Simulation summary

compound	system	method	remark	height above the adsorbate-free surface's top heavy atom [Å]
bare (010) surface of NiSi (space group Pnma, b < a and b < c)	O atom (bonded to C; O-C 1.16 Å) of intact adsorbed Co(CO)3(NO), θ = 0.89 nm⁻²	r²SCAN+rVV10	the thin slab distorts; the surface is metastable, as it has a lower form; partly dissociated, with a bond stretched by over 18%; a bond of the surface opens	2.8
clean (111) surface of platinum	O atom (in C5MoO5; bonded to C; O-C 1.16 Å; one of 3 alike) of the adsorbed product of the step Mo(CO)6 → Mo(CO)5* + CO*, θ = 0.94 nm⁻²	r²SCAN+rVV10	the program warned about the relaxation's electronic state; the product may have lower forms	3.1
hydroxylated α-cristobalite SiO2(101) (single silanols, 4.9 OH/nm²)	Cl atom (in Cl4H2NSi2; bonded to Si; Cl-Si 2.03 Å; one of 3 alike) of the adsorbed product of the step O-Si(SiCl3)Cl2* + NH3 → O-Si(SiCl3)Cl(NH2)* + HCl (earlier: Si2Cl6 binds at O-H and loses Cl as HCl; SiCl3 = trichlorosilyl), θ = 0.61 nm⁻²	r²SCAN+rVV10	the product may have lower forms	4.4
surface-hydroxylated m-HfO2(-111) (2.3 OH_t and 2.3 OH_br per nm²)	Mo atom (bonded to 2 O and 2 Cl, and to 2 O of the surface) of intact adsorbed MoO2Cl2, θ = 0.76 nm⁻²	r²SCAN+rVV10	-	0.9
bare NiAl(110)	Cl atom (bonded to Mo, and to Al of the surface; Cl-Mo 2.46 Å, Cl-surface Al 2.31 Å; one of 2 alike) of intact adsorbed MoOCl4, coverage 1.08 per nm²	r²SCAN+rVV10	may be in another magnetic state; at best metastable, as a reacted form is lower	2.4
clean RuAl(110) slab	Co atom (in C10H9Co2O4; bonded to 4 C and Co, and to 2 Al and Ru of the surface) of reacted dicobalt hexacarbonyl tert-butylacetylene (split into C10H9Co2O4 (on Al and Ru), 2 × CO (on Ru) and H (on Ru)), θ = 1.00 nm⁻²	r²SCAN+rVV10	other products may be lower	2.1
bare Mo(110)	C atom (bonded to O and 2 C, and to Mo of the surface; C-O 1.46 Å, C-C 1.47 to 1.50 Å, C-surface Mo 2.16 Å) of intact adsorbed hexafluoroacetylacetone (enol), coverage 0.89 per nm²	r²SCAN+rVV10	-	2.1
amorphous Al2O3 with 7.2 F per nm²	F atom (bonded to Mo; F-Mo 1.80 Å) of intact adsorbed MoF6, coverage 0.90 per nm²	r²SCAN+rVV10	one small patch, and a learned potential made the glass; the surface is metastable, as it has a lower form; at best metastable, as a reacted form is lower	2.8
clean (001)-oriented C54 TiSi2 surface	F atom (in F3S; bonded to S; F-S 1.59 Å; one of 2 alike) of reacted SF6 (split into F3S (on Si) and 3 × F (on Ti)), θ = 0.64 nm⁻²	r²SCAN+rVV10	the thin slab distorts; the surface is metastable, as it has a lower form; other products may be lower	2.8
CoSi2(111) (bare, Si-Co-Si termination)	Ti atom (in Cl3Ti; bonded to 3 Cl, and to 4 Si and 3 Co of the surface) of reacted TiCl4 (split into Cl3Ti (on Co and Si) and Cl (on Co and Si)), θ = 0.91 nm⁻²	r²SCAN+rVV10	other products may be lower	1.3
bare W(110)	N atom (in C6H17N3Si; bonded to 2 C and Si, and to W of the surface; N-C 1.47 to 1.48 Å, N-Si 1.85 Å, N-surface W 2.31 Å) of reacted SiH(NMe2)3 (split into C6H18N3Si (on W) and H (on W)), coverage 0.88 per nm²	r²SCAN+rVV10	other products may be lower	2.4
clean TiN(100) slab	Cl atom (bonded to Si, and to Ti of the surface; Cl-Si 2.12 Å, Cl-surface Ti 2.77 Å) of intact adsorbed Si(nPr)Cl3, θ = 0.86 nm⁻²	r²SCAN+rVV10	at best metastable, as a reacted form is lower; a bond of the surface opens	2.7
InGaZnO4 (amorphous, 6.9 surface OH per nm²)	N atom (bonded to 2 C and Zr, and to Ga of the surface; N-C 1.47 Å, N-Zr 2.35 Å, N-surface Ga 2.16 Å) of intact adsorbed ZrCp(NMe2)3, θ = 0.86 nm⁻²	r²SCAN+rVV10	one small patch, and a learned potential made the glass; the surface is metastable, as it has a lower form; at best metastable, as a reacted form is lower	-0.1
clean (111) surface of iridium	O atom (in C4CrO4; bonded to C; O-C 1.15 Å; one of 3 alike) of reacted Cr(CO)6 (split into C4CrO4 (on Ir) and 2 × CO (on Ir)), θ = 0.98 nm⁻²	r²SCAN+rVV10	other products may be lower	3.2
(0001) face of beta-Si3N4 bearing 6.0 NH2 and 6.0 NH species per square nanometre	Cl atom (in Cl4H2NSi2; bonded to Si; Cl-Si 2.09 Å) of the adsorbed product of the step N-Si(SiCl3)Cl2* + NH3 → N-Si(SiCl3)Cl(NH2)* + HCl (earlier: Si2Cl6 binds at N-H and loses Cl as HCl; SiCl3 = trichlorosilyl), θ = 0.67 nm⁻²	r²SCAN+rVV10	the product may have lower forms	2.5